When CaNbRh [P4/nmm] is calculated with r2SCAN+rVV10, the mean interband ε2 from 800 to 2500 nm is 38.
We ran r2SCAN+rVV10 on PbBa5I4 [No. 87] and found that its mean interband ε2 from 800 to 2500 nm is 4.3.